DFT results

SevenNet-l3i5 (machine-learned potential) gives a neutral missing P atom (VP) (site 2 of 6) in In₃GaAl₂P₆ in Pm (24-atom cell, from the pure elements) a defect formation enthalpy ΔHf of 2.37 eV.
DFT (LDA) predicts that a neutral missing Se atom (VSe) (site 2 of 6) in beta-KP₂BiSe₆ (40-atom cell, from the pure elements) (remark: doubtful: it includes the strain energy of another functional's geometry) has a defect formation enthalpy ΔHf of 0.75 eV.
DFT-r2SCAN predicts that a neutral Sb vacancy (site 2 of 2) in In2PSb in Ima2 (32-atom cell, from the pure elements) has a defect formation enthalpy ΔHf of 1.95 eV.
DFT-HSE06 predicts that a neutral missing Mg atom (VMg) (4-fold site) in Mg₅Zn₄Al₄ in P-1 (26-atom cell, from the pure elements) (remark: doubtful: it includes the strain energy of another functional's geometry) has a defect formation enthalpy ΔHf of 0.74 eV.
vdW-DF3-opt1 gives a neutral As vacancy (site 2 of 7) in Ga2Al5As7 in R3m (42-atom cell, from the pure elements) (remark: doubtful: it includes the strain energy of another functional's geometry) a defect formation enthalpy ΔHf of 3.05 eV.
DFT (LDA) predicts that a neutral Sb-on-Bi antisite (site 2 of 4) in Bi4Sb2Se3Te6 in P3m1 (45-atom cell, from the pure elements) (remark: doubtful: it includes the strain energy of another functional's geometry) has a defect formation enthalpy ΔHf of 0.25 eV.
DFT-r2SCAN gives a neutral Mg-on-Pd antisite (MgPd) in Mg₃Pd in P6₃cm (24-atom cell, Pd-rich) a defect formation enthalpy ΔHf of 2.88 eV.
r²SCAN+D4 predicts that a neutral missing Sr atom (VSr) in strontium monofluorophosphate in P2₁/c (24-atom cell, from the pure elements) has a defect formation enthalpy ΔHf of 12.12 eV.
MACE-MPA-0 (machine-learned potential) gives a neutral As vacancy in CaCu6As2 in P4/mmm (36-atom cell, from the pure elements) a defect formation enthalpy ΔHf of 1.22 eV.
DFT-r2SCAN gives a neutral In vacancy (site 2 of 4) in In2Al2N3Sb in Pm (32-atom cell, from the pure elements) (remark: doubtful: a reported test of magnetic order or of stability may not show what is said of it) a defect formation enthalpy ΔHf of 1.11 eV.
DFT-HSE06 predicts that a neutral Sb-on-In antisite (SbIn) in In₂GaAl₃Sb₆ in P-4m2 (24-atom cell, from the pure elements) (remark: doubtful: it includes the strain energy of another functional's geometry) has a defect formation enthalpy ΔHf of 1.88 eV.
DFT-r2SCAN predicts that a neutral Mo interstitial in MoI3 in Pmmn (32-atom cell, Mo-rich) (remark: doubtful: it includes the strain energy of another functional's geometry) has a defect formation enthalpy ΔHf of 2.57 eV.
DFT-r2SCAN gives a neutral missing S atom (VS) (next to 2 Cd and 4 Sn) in Cd₄SnS₅ in I4/mmm (50-atom cell, from the pure elements) a defect formation enthalpy ΔHf of 1.54 eV.
SevenNet-0 (machine-learned potential) predicts that neutral interstitial C (Cᵢ) in Au₂Cu₂Sn₃Bi in P3m1 (32-atom cell, from the pure elements) has a defect formation enthalpy ΔHf of 3.41 eV.
MACE-MPA-0+D3(BJ) (machine-learned potential) gives a neutral missing Zr atom (VZr) in Zr₂TiGeO₈ in C2/m (36-atom cell, from the pure elements) a defect formation enthalpy ΔHf of 15.17 eV.
DFT-HSE06 predicts that a neutral Co interstitial in Zr3CoPtNiAl3 in P3 (27-atom cell, from the pure elements) (remark: doubtful: it includes the strain energy of another functional's geometry) has a defect formation enthalpy ΔHf of 2.96 eV.
DFT-PBEsol gives a neutral Ti vacancy in Ti3Zn2N in P4132 (24-atom cell, from the pure elements) a defect formation enthalpy ΔHf of 2.87 eV.
r²SCAN+SOC predicts that a neutral Hf vacancy (site 3 of 3) in Hf5MoN6 in P-6m2 (48-atom cell, from the pure elements) (remark: doubtful: it includes the strain energy of another functional's geometry) has a defect formation enthalpy ΔHf of 1.82 eV.
DFT-PBEsol gives a neutral missing Te atom (VTe) (site 3 of 3) in MgCd₃SeTe₃ in R3m (32-atom cell, from the pure elements) a defect formation enthalpy ΔHf of 2.61 eV.
DFT-HSE06 predicts that a neutral missing Sc atom (VSc) (next to 5 As and 1 Se) in Sc₅As₄Se in I4/m (30-atom cell, from the pure elements) (remark: doubtful: it includes the strain energy of another functional's geometry) has a defect formation enthalpy ΔHf of 3.97 eV.
DFT-HSE06 gives a neutral Hg vacancy (site 3 of 4) in Mg2Hg4Se3Te3 in P1 (36-atom cell, from the pure elements) (remark: doubtful: it includes the strain energy of another functional's geometry) a defect formation enthalpy ΔHf of 2.60 eV.
DFT-r2SCAN gives a neutral Mg self-interstitial (Mgᵢ) in Mg₃InAlO₆ in R3m (33-atom cell, from the pure elements) a defect formation enthalpy ΔHf of 2.18 eV.
r²SCAN+rVV10 predicts that a neutral missing Pd atom (VPd) in a sheet of palladium selenite (40-atom cell, from the pure elements) (remark: doubtful) has a defect formation enthalpy ΔHf of 2.06 eV.
OFR2 predicts that a neutral Ti-on-Ta antisite (TiTa) (site 2 of 4) in Ta₅Ti₃C₈ in C222 (32-atom cell, from the pure elements) (remark: doubtful: it includes the strain energy of another functional's geometry) has a defect formation enthalpy ΔHf of -0.72 eV.
DFT-r2SCAN predicts that a neutral missing Ga atom (VGa) in SrZn₃Ga₂ in P6/mmm (36-atom cell, from the pure elements) (remark: doubtful) has a defect formation enthalpy ΔHf of 0.31 eV.
TM predicts that a neutral Ti-on-Rh antisite (TiRh) in Ti₄Rh₃ in R-3 (28-atom cell, Rh-rich) (remark: doubtful: it includes the strain energy of another functional's geometry) has a defect formation enthalpy ΔHf of 2.31 eV.
r²SCAN+rVV10 predicts that a neutral Cu interstitial in ZrBr2I2 in P-1 (30-atom cell, from the pure elements) (remark: doubtful: it includes the strain energy of another functional's geometry) has a defect formation enthalpy ΔHf of 1.39 eV.
r²SCAN+rVV10 predicts that a neutral missing H atom (VH) (site 1 of 2) in GeSH₂ in Cm (36-atom cell, from the pure elements) has a defect formation enthalpy ΔHf of 1.23 eV.
DFT-HSE06 gives a neutral Zn vacancy (site 2 of 4) in MgZn2Se2Te in P3m1 (48-atom cell, from the pure elements) (remark: doubtful: it includes the strain energy of another functional's geometry) a defect formation enthalpy ΔHf of 3.82 eV.
PBEsol+D3(BJ) gives a neutral missing As atom (VAs) (site 1 of 2) in Ga₆PAs₅ in P31m (36-atom cell, from the pure elements) (remark: doubtful: it includes the strain energy of another functional's geometry) a defect formation enthalpy ΔHf of 3.04 eV.
DFT-PBEsol gives a neutral Al-on-Ga antisite (AlGa) (site 2 of 4) in In₃Ga₄AlN₈ in Pm (32-atom cell, from the pure elements) a defect formation enthalpy ΔHf of -1.59 eV.
DFT-HSE06 gives a neutral In-on-Ag antisite (InAg) in YScAgIn in F-43m (32-atom cell, from the pure elements) (remark: doubtful: it includes the strain energy of another functional's geometry) a defect formation enthalpy ΔHf of -0.13 eV.